Computed values

| formula | space group | system | functional | number of unpaired spins in charge state +2 | number of unpaired spins in charge state +1 | number of unpaired spins in charge state 0 | number of unpaired spins in charge state -1 |
|---|---|---|---|---|---|---|---|
| beryllium carbide (Be<sub>2</sub>C) | Fm-3m | interstitial C | r²SCAN with HSE06 band edges | 0.00 | 1 | 0.00 | 1 |